crystal & case & theory & remark & result \\
\hline
gas-phase reaction W(C2H4)(CO)5 → W(C2H4)(CO)4 + CO & - & r2SCAN-D4//PBE0-D3(BJ) & this method missed its lab check & bond dissociation enthalpy at 298 K 167.1 kJ/mol \\
gas-phase reaction Si(NMe2)3(hfac) → Si(NMe2)3 + hfac & hfac: hexafluoroacetylacetonato & ωB97M-V//PBE0-D3(BJ) & not checked against measurements & bond dissociation enthalpy at 298 K 477.9 kJ/mol; Gibbs energy of reaction at 298 K and 1 bar 408 kJ/mol; Gibbs energy of reaction at 500 K and 1 bar 359 kJ/mol; Gibbs energy of reaction at 700 K and 1 bar 310 kJ/mol \\
gas-phase reaction In(dmap)3 → In(dmap)2 + dmap & dmap: 1-dimethylamino-2-propoxo & ωB97M-V//PBE0-D3(BJ) & not checked against measurements & bond dissociation enthalpy at 298 K 355.1 kJ/mol; Gibbs energy of reaction at 298 K and 1 bar 287 kJ/mol; Gibbs energy of reaction at 500 K and 1 bar 239 kJ/mol; Gibbs energy of reaction at 700 K and 1 bar 191 kJ/mol \\
gas-phase reaction TiCl3(OiPr) → TiCl3 + OiPr & - & ωB97M-V//PBE0-D3(BJ) & not checked against measurements; unsure, as CCSD(T) disagrees & bond dissociation enthalpy at 298 K 382.0 kJ/mol; Gibbs energy of reaction at 298 K and 1 bar 330 kJ/mol; Gibbs energy of reaction at 500 K and 1 bar 292 kJ/mol; Gibbs energy of reaction at 700 K and 1 bar 255 kJ/mol \\
gas-phase reaction SbH2F → SbH2 + F & - & ωB97M-V//PBE0-D3(BJ) & - & bond dissociation enthalpy at 298 K 422.2 kJ/mol; Gibbs energy of reaction at 298 K and 1 bar 384 kJ/mol; Gibbs energy of reaction at 500 K and 1 bar 359 kJ/mol; Gibbs energy of reaction at 700 K and 1 bar 332 kJ/mol \\
gas-phase reaction Ru(iPr-fmd)2 → Ru(iPr-fmd) + iPr-fmd & iPr-fmd: N,N'-diisopropylformamidinato & r2SCAN-D4//PBE0-D3(BJ) & not checked against measurements; a ground state's spin is unsure & bond dissociation enthalpy at 298 K 426.8 kJ/mol \\
gas-phase reaction Ga(SiMe3)Cl2 → GaCl2 + SiMe3 & - & ωB97M(2)//PBE0-D3(BJ) & not checked against measurements & bond dissociation enthalpy at 298 K 309.0 kJ/mol \\
gas-phase reaction Rh(MeCp)(cod) → Rh(cod) + MeCp & cod: 1,5-cyclooctadiene & r2SCAN-D4//PBE0-D3(BJ) & not checked against measurements & bond dissociation enthalpy at 298 K 374.5 kJ/mol \\
gas-phase reaction MoI2 → MoI + I & - & ωB97M(2)//PBE0-D3(BJ) & - & bond dissociation enthalpy at 298 K 254.9 kJ/mol \\
the gas-phase reaction SbBr2 → SbBr + Br & - & r2SCAN-D4//PBE0-D3(BJ) & - & bond dissociation enthalpy at 298 K 267.5 kJ/mol \\
gas-phase reaction CoCl2(NH3) → CoCl2 + NH3 & - & PBE0-D3(BJ) & this method missed its lab check & bond dissociation enthalpy at 298 K 105.3 kJ/mol; reaction entropy at 298 K and 1 bar 108 J/(mol K) \\
gas-phase reaction Ru(CO)4(CNMe) → Ru(CO)3(CNMe) + CO & CNMe: methyl isocyanide & r2SCAN-D4//PBE0-D3(BJ) & this method missed its lab check & bond dissociation enthalpy at 298 K 145.4 kJ/mol \\
the gas-phase reaction SiCl2(py) → SiCl2 + pyridine & py: pyridine & PBE0-D3(BJ) & not checked against measurements & bond dissociation enthalpy at 298 K 108.3 kJ/mol; reaction entropy at 298 K and 1 bar 164 J/(mol K) \\
gas-phase reaction B(SiCl3)Cl2 → BCl2 + SiCl3 & - & PBE0-D3(BJ) & not checked against measurements & bond dissociation enthalpy at 298 K 348.2 kJ/mol; reaction entropy at 298 K and 1 bar 164 J/(mol K) \\
gas-phase reaction LaCl3(PH3) → LaCl3 + PH3 & - & r2SCAN-D4//PBE0-D3(BJ) & not checked against measurements & bond dissociation enthalpy at 298 K 61.9 kJ/mol \\
the gas-phase reaction Rh(thd)(cod) → Rh(thd) + cod & cod: 1,5-cyclooctadiene, thd: 2,2,6,6-tetramethyl-3,5-heptanedionato & ωB97M-V//PBE0-D3(BJ) & not checked against measurements; the functionals disagree widely; spin-contaminated; a ground state's spin is unsure & bond dissociation enthalpy at 298 K 353.2 kJ/mol; Gibbs energy of reaction at 298 K and 1 bar 289 kJ/mol; Gibbs energy of reaction at 500 K and 1 bar 243 kJ/mol; Gibbs energy of reaction at 700 K and 1 bar 199 kJ/mol \\